Calculated properties

With PBEsol, we obtain for Mg substituting for Cu at the Σ5 (310)[001] symmetric tilt grain boundary in θ-CuAl2 (1.1 solute atoms/nm²) (remark: not checked against measurements; may include another fault beside the boundary) an E_seg at the most stable site vs. the same site type in bulk CuAl2 (negative if bound) of -0.16 eV.

Calculations on an O atom (neighbours Ga at 1.85 Å (which has 4 O), Zn at 1.96 Å (4 O), In at 2.21 Å (6 O)) in a-InGaZnO (In:Ga:Zn = 1:2:1) (pristine structure from quench run 7, 1 eV line broadening, absolute energy scale set by the measured peak of ZnO) with LAK with a full core hole on r²SCAN geometries (remark: not checked against measurements; a learned potential made the glass) yield an O K-edge absorption cross section at the 1st of 2 peaks of 1.29 Mb and a σ_abs at O K-edge peak 2 of 2 of 0.85 Mb.

With r²SCAN+rVV10, we obtain for GaN (wurtzite), Mg content 6.25% and W content 2.08% of cation sites (stress-free, single Ga44Mg3WN48 special quasirandom structure, collective polarization reversal through the hexagonal-BN-like intermediate) (remark: this method missed its lab check; real films switch at far lower fields) an intrinsic coercive field from the maximum slope of the switching path, forward of 36.2 MV/cm and a theoretical intrinsic coercivity from the steepest slope of the polarization-reversal path, backward of 37.4 MV/cm.

With harmonic transition-state theory on r²SCAN+rVV10//rev-vdW-DF2, we obtain for the decomposition of SiH3N(CH3)2* to SiH2N(CH3)2* + H* over silicon-terminated tetragonal MoSi2(112) with preadsorbed molybdenum (19.4 atoms/nm²) (in-plane cell area 1.24 nm²) (remark: the same calculation in rev-vdW-DF2 missed its lab check on clean surfaces' barriers; the surface itself rearranges; the layer rearranges into a lower form than its reference; the barrier may be far too high, as the top wasn't joined to the reactant; no saddle, as the path falls straight to the products; may be too fast, as any rise to the separated fragments isn't counted; further bonds break past the saddle) a log10 of the reactive sticking coefficient at 300 °C of 0.0.

Calculations on a manganese adatom on aluminum (110) with r²SCAN+rVV10 (remark: this method missed its lab check on metal adatoms; one such structure, met by chance) yield an Ead from the free atom, after surface incorporation or rearrangement of -3.622 eV.

Calculations on the aq. reaction yielding SiH3(CH3) + SiF(OH)2(OP(O)(OH)2) from H3PO4 + SiF(OH)2(CH2SiH3) (1 M undissociated species in pure water, implicit solvent only) with LC-ωPBE-D3(BJ)/SMD//B3LYP-D4 (remark: checked against only a few measurements) yield a ΔG_rxn at 25 °C of -72.9 kJ/mol.

With rev-vdW-DF2, we obtain for the reaction Ir(acac)(CO)2* + O* → Ir(CO)2* + CH3C(O)2CHC(CH3)O* on Ir(100) (acac: acetylacetonate) (remark: this method puts whole depositions too far uphill) an energy of reaction with all species adsorbed separately of -0.25 eV.

Calculations on a Ga atom (bonded to 4 O; 3.99 Å from the defect) at an O vacancy (charge 0; the missing O was bonded to 3 In and 2 Zn; nearest metals In at 1.5 Å, In at 2.3 Å, In at 2.4 Å, Zn at 2.4 Å and Zn at 2.5 Å) in amorphous In-Ga-Zn oxide (In:Ga:Zn = 4:1:1) with LAK on r²SCAN geometries (remark: such values missed their lab check; a learned potential made the glass) yield a quadrupole interaction constant C_Q of the ⁷¹Ga nucleus of -25.2 MHz.

With DD-PBE0 on HSE06 geometries, we obtain for a zinc–cobalt defect pair (Zn_Si–Co_i) in Si-I (charge -1, spin 1, about C3v symmetry, nucleus: Si with 4 Si at 2.34 to 2.37 Å, 4.44 Å from the atom with the most spin, mean of 6 alike) (remark: the isotropic part lacks core polarization) a Fermi-contact hyperfine coupling a for silicon-29 of -6.17 MHz and an anisotropic part b of the silicon-29 hyperfine interaction (where A∥ = a + 2b) of -0.70 MHz.

With r²SCAN, we obtain for an extra Ir atom in amorphous SiO2 of ordinary density, built by bond switching (charge 0, mean over cells' lowest sites) (remark: this method missed its lab check; the glass is a bond-switching model) a nearest-neighbor distance of Ir of 1.90 Å.

With r²SCAN with HSE06 band edges, we obtain for erbium at the tellurium position in paratellurite (TeO2) (at the chemical-potential limit giving the lowest formation energy, Δμ(Er) = -8.85 eV, Δμ(Te) = -0.97 eV (elemental references)) (remark: not converged with the cell's size; the guest's 4f shell is frozen; not checked against measurements) a defect formation energy of the +2 charge state for EF at the valence band edge of 0.30 eV, a defect formation energy of the +1 charge state for EF at the valence band edge of 1.16 eV, a defect formation energy of the -1 charge state for EF at the valence band edge of 3.12 eV and a formation energy (EF = Eg/2) of 1.04 eV.

With r²SCAN+rVV10//rev-vdW-DF2, we obtain for solid Gd(thd)3(bipy) (molecular crystal, P-1 symmetry, primitive-cell Z = 2, hypothetical structure with the Dy analogue as template) (remark: the same calculation in rev-vdW-DF2 missed its lab check on differences between like compounds; melting and decomposition are ignored) a common logarithm of the equilibrium vapor pressure in Pa at 25 °C of -14.2, a common logarithm of the equilibrium vapor pressure in Pa at 200 °C of -0.5, a common logarithm of the equilibrium vapor pressure in Pa at 250 °C of 1.7, a common logarithm of the equilibrium vapor pressure in Pa at 300 °C of 3.5 and a subl. temp. (VP = 1 mmHg) of 534 K.

Calculations on iridium at the titanium position in Pb2ZrTiO6 (R3m, rhombohedral) with HSE06 (remark: spin-orbit coupling matters here, and is left out; less sure for a partly filled d or f shell; a charge may not be stable; an unsure finite-size correction; the host's gap is unsure) yield a transition level ε(3+/5+) measured from the VBM of 0.00 eV and a transition level ε(3+/5+) measured down from the CBM of 3.92 eV.

Calculations on the polar Pca2₁ phase of HfO2 with 12.5 cat.% Cr and compensating vacancies on 3.12% of O sites (unstressed, a single quasi-random Hf28Cr4O62 supercell, uniform P reversal in which polar and spacer layers trade places) with r²SCAN (remark: not checked against measurements; another path to the same state is lower) yield a polarisation switching barrier of 82.3 meV per formula unit.

With optB86b-vdW on r²SCAN geometries, we obtain for manganese diffusing by the vacancy mechanism in NbC (Fm-3m, cubic) (occupying the Nb lattice site, associated with a missing Nb atom) a local magnetic moment on Mn in the transition state of 1.73 Bohr magnetons.

Calculations on a surface In atom (bonded to 5 O; 1.5 Å below the adsorbate-free surface's top heavy atom) beside the adsorbed product of the step O-H* + Ta(NMe2)5 → O-Ta(NMe2)4* + HNMe2 on hydroxyl-terminated bixbyite In2O3(111) with 3.4 bridging OH groups per square nanometer (at a coverage of 0.56/nm²) with PBEsol ΔSCF on r²SCAN+rVV10 geometries (remark: its lab check passed, but had no case like this; the product may have lower forms) yield an indium 3d5/2 core-electron binding energy shift (ΔCEBE) from the same level in the substrate of 0.39 eV.